compound, space group, system, theory, remark, result, measured
c-BN, -, pressure: 6 GPa, PBEsol on HSE06 bands+SOC, -, "μn (directional avg., T = 300 K) 1295 cm² V⁻¹ s⁻¹; direction-averaged hole drift mobility at 300 K 382.6 cm² V⁻¹ s⁻¹", "BN (cubic, F-43m): hole mobility 500 cm²/(V s) (300 K, p-type, acceptor concentration 5e18 cm-3); BN (zincblende, F-43m): electron mobility 200 cm²/(V s) (n-type, highest achieved, donor density 6e16 cm-3)"
CaGaSiH, "P3m1, no. 156", -, PBEsol on HSE06 bands+SOC, -, "μn (directional avg., T = 300 K) 291.5 cm² V⁻¹ s⁻¹; basal-plane component of the electron mobility tensor at 300 K 353.9 cm² V⁻¹ s⁻¹; μe along c at 300 K 166.7 cm² V⁻¹ s⁻¹; direction-averaged hole drift mobility at 300 K 412.5 cm² V⁻¹ s⁻¹; μh (⊥ c, 300 K) 456.3 cm² V⁻¹ s⁻¹; μh along c at 300 K 325.1 cm² V⁻¹ s⁻¹", -
Mg3ZnO4, "P4/mmm, no. 123", under biaxial strain of -1.6% in the (001) plane, PBEsol on HSE06 bands+SOC, -, "μn (directional avg., T = 300 K) 231.3 cm² V⁻¹ s⁻¹; average electron mobility in the strained plane at 300 K 245.1 cm² V⁻¹ s⁻¹; electron mobility perpendicular to the strained plane at 300 K 203.9 cm² V⁻¹ s⁻¹", -
rock-salt CaTe, Fm-3m, -2% biaxial strain in the (111) plane, PBEsol on HSE06 bands+SOC, -, "μn (directional avg., T = 300 K) 106.5 cm² V⁻¹ s⁻¹; average electron mobility in the strained plane at 300 K 106.6 cm² V⁻¹ s⁻¹; electron mobility perpendicular to the strained plane at 300 K 106.3 cm² V⁻¹ s⁻¹; direction-averaged hole drift mobility at 300 K 117.0 cm² V⁻¹ s⁻¹; average μh in the strain plane at 300 K 134.7 cm² V⁻¹ s⁻¹; μp normal to the strained plane at 300 K 81.43 cm² V⁻¹ s⁻¹", -
zinc-blende ZnS, -, -, PBEsol on HSE06 bands+SOC, -, "μn (directional avg., T = 300 K) 459.0 cm² V⁻¹ s⁻¹; direction-averaged hole drift mobility at 300 K 47.37 cm² V⁻¹ s⁻¹", "electron mobility 0.014 m²/(V s) (zincblende, 293 K), hole mobility 0.001 m²/(V s) (cubic, 298 K)"
ZnSiN2, "R-3m, no. 166", under uniaxial strain of +3% in the [1-100] direction, PBEsol on HSE06 bands+SOC, doubtful, "μn (directional avg., T = 300 K) 123.3 cm² V⁻¹ s⁻¹; electron mobility μe in the loading direction at T = 300 K 131.7 cm² V⁻¹ s⁻¹; μn (⊥ stress, avg., 300 K) 119.1 cm² V⁻¹ s⁻¹", -
InAlN2, "R-3m, no. 166", [1-100]–[0001] shear strain: +2.25%, PBEsol on HSE06 bands+SOC, -, "μn (directional avg., T = 300 K) 638.7 cm² V⁻¹ s⁻¹; direction-averaged hole drift mobility at 300 K 82.77 cm² V⁻¹ s⁻¹", -
CdZnSSe, "P3m1, no. 156", -, PBEsol on HSE06 bands+SOC, -, "μn (directional avg., T = 300 K) 520.2 cm² V⁻¹ s⁻¹; basal-plane component of the electron mobility tensor at 300 K 515.0 cm² V⁻¹ s⁻¹; μe along c at 300 K 530.5 cm² V⁻¹ s⁻¹; direction-averaged hole drift mobility at 300 K 48.63 cm² V⁻¹ s⁻¹; μh (⊥ c, 300 K) 59.27 cm² V⁻¹ s⁻¹; μh along c at 300 K 27.35 cm² V⁻¹ s⁻¹", -
antifluorite K2Te, -, pressure: 4.5 GPa, PBEsol on HSE06 bands+SOC, -, "μn (directional avg., T = 300 K) 117.6 cm² V⁻¹ s⁻¹", -
HfPtSi, "F-43m, no. 216", under biaxial strain of +1.2% in the (001) plane, PBEsol on HSE06 bands+SOC, -, "μn (directional avg., T = 300 K) 55.01 cm² V⁻¹ s⁻¹; average electron mobility in the strained plane at 300 K 62.02 cm² V⁻¹ s⁻¹; electron mobility perpendicular to the strained plane at 300 K 40.99 cm² V⁻¹ s⁻¹; direction-averaged hole drift mobility at 300 K 175.6 cm² V⁻¹ s⁻¹; average μh in the strain plane at 300 K 167.3 cm² V⁻¹ s⁻¹; μp normal to the strained plane at 300 K 192.3 cm² V⁻¹ s⁻¹", -
zinc-blende GaSb, F-43m, -1.2% biaxial strain in the (001) plane, PBEsol on HSE06 bands+SOC, -, "μn (directional avg., T = 300 K) 15390 cm² V⁻¹ s⁻¹; average electron mobility in the strained plane at 300 K 15740 cm² V⁻¹ s⁻¹; electron mobility perpendicular to the strained plane at 300 K 14700 cm² V⁻¹ s⁻¹; direction-averaged hole drift mobility at 300 K 2011 cm² V⁻¹ s⁻¹; average μh in the strain plane at 300 K 2349 cm² V⁻¹ s⁻¹; μp normal to the strained plane at 300 K 1337 cm² V⁻¹ s⁻¹", "unstrained GaSb (ZnS type, F-43m): hole mobility 1400 cm²/(V s); unstrained GaSb (cubic, F-43m): electron mobility 5000 cm²/(V s) (300 K)"
MgZnO2, "R-3m, no. 166", under uniaxial strain of +1.6% in the [1-100] direction, PBEsol on HSE06 bands+SOC, -, "μn (directional avg., T = 300 K) 224.4 cm² V⁻¹ s⁻¹; electron mobility μe in the loading direction at T = 300 K 209.8 cm² V⁻¹ s⁻¹; μn (⊥ stress, avg., 300 K) 231.6 cm² V⁻¹ s⁻¹", -